When Sc substituting for Al at the coincidence interface of Al3Sc(111) with O-terminated α-quartz SiO2(0001) (most stable site, one antisite atom per 0.87 nm², matched at 3:4 surface cells, rotated by 30°, SiO2 strained by 1.7% and 1.7%) is calculated with DFT-r2SCAN (remark: an idealized interface, with no sites tried inside the SiO2; the partner has distorted; a lower structure may exist), the shortest Sc-O distance from the antisite atom is 2.15 Å, the shortest Sc-Si distance from the antisite atom is 2.85 Å, the shortest Sc-Al distance from the antisite atom is 2.85 Å, the Hirshfeld magnetic moment of the Sc antisite atom is 0.00 μB and the Voronoi volume of the Sc antisite atom is 18.3 Å³.